DFT results

aqueous-phase [Ti(OH)<sub>2</sub>(H<sub>2</sub>O)<sub>4</sub>]+, geometry: octahedral, multiplicity: 2 by B3LYP-D4/C-PCM with no outer waters → bond length R(Ti–OH) 1.895 angstrom, shortest Ti–O(aqua) bond length 2.151 angstrom, longest Ti–O(aqua) distance 2.254 angstrom